We ran PBE on the (100) surface of MnP-type ZrTe [Pnma] (14.8 Å film) and found that its density of states within about 0.2 eV of the Fermi level is 0.766 states/eV per atom.
When the (11-20) surface of NiAl2 [P-3m1] (7.0 Å film) is calculated with PBEsol, the density of states within about 0.2 eV of the Fermi level is 0.573 states/eV per atom.
When the (10-11) face of SrAl2Si2 [P-3m1] (9.8 Å thick film) is calculated with PBEsol (remark: doubtful), the density of states within about 0.2 eV of the Fermi level is 0.099 states/eV per atom.
When CoNi2Al3 [Cmmm] is calculated with PBEsol, the density of states within about 0.2 eV of the Fermi level is 0.590 states/eV per atom.
When ordered W0.5Mo0.5Si2 [Cmmm] is calculated with PBEsol (remark: doubtful), the density of states within about 0.2 eV of the Fermi level is 0.086 states/eV per atom.
We ran PBE on the (001) face of MnP-type PdSi (18.3 Å thick film) and found that its density of states within about 0.2 eV of the Fermi level is 0.338 states/eV per atom.
When the (10-10) face of BaTaS3 [P63/mmc] (12.0 Å thick film) is calculated with PBEsol (remark: doubtful), the density of states within about 0.2 eV of the Fermi level is 0.264 states/eV per atom.
When the (100) surface of RuO2 [P42/mnm] (4.5 Å film) is calculated with PBEsol, the density of states within about 0.2 eV of the Fermi level is 0.935 states/eV per atom.
When the (110) surface of B2 TiRu [Pm-3m] (10.8 Å film) is calculated with r2SCAN+rVV10, the density of states within about 0.2 eV of the Fermi level is 0.614 states/eV per atom.
When the (100) face of PtBi2 [I4/mmm] (5.1 Å thick film) is calculated with PBEsol, the density of states within about 0.2 eV of the Fermi level is 0.524 states/eV per atom.
When the (11-20) face of WSiC2 [R3m] (9.3 Å thick film) is calculated with PBEsol, the density of states within about 0.2 eV of the Fermi level is 0.392 states/eV per atom.
We ran PBEsol on NaCl-type ErP (remark: not the ground state) and found that its density of states within about 0.2 eV of the Fermi level is 3.733 states/eV per atom, its mean Fermi velocity is 0.658 10⁵ m/s, its spin polarisation near the Fermi level is -91.57 % and its largest spin moment on one atom is 2.673 μB. In the lab, it shows an ordered moment of 5.7 μB (for Er).
We ran LDA on Si5C2Ge3 [Imm2] and found that its density of states within about 0.2 eV of the Fermi level is 0.099 states/eV per atom.
When the (010) surface of NiSi [Pmmn] (11.4 Å film) is calculated with PBE, the density of states within about 0.2 eV of the Fermi level is 0.351 states/eV per atom.
We ran PBEsol on the (100) face of TiVO4 [Cmmm] (6.4 Å thick film) (remark: doubtful) and found that its density of states within about 0.2 eV of the Fermi level is 0.220 states/eV per atom and its spin polarisation near the Fermi level is 94.02 %.
When the (0001) face of Ru2Ir [P-3m1] (13.2 Å thick film) is calculated with PBEsol, the density of states within about 0.2 eV of the Fermi level is 1.165 states/eV per atom.